DFT results

compound; system; theory; remark; overall reaction energy per atom removed [eV]
InF3 (01-12) surface; reaction In* + 3 F* + 2 Hacnac(g) → In vacancy + InF(acnac)2(g) + 2 HF(g) (acnac = 4-iminopent-2-en-2-olate) at a top In atom (originally bonded to 6 F), surface area of 1.17 nm² per cell; ωB97M-V//r²SCAN+rVV10; r2SCAN+rVV10 missed its lab check on which materials etch; 3.54
HfF4(-111); reaction Hf* + 4 F* + Al(CH3)3(g) → Hf vacancy + HfF3(CH3)(g) + AlF(CH3)2(g) at a top Hf atom (originally bonded to 6 F), 1.78 nm² cell; HSE06-D3(BJ)//r²SCAN+rVV10; r2SCAN+rVV10 missed its lab check on which materials etch; 2.90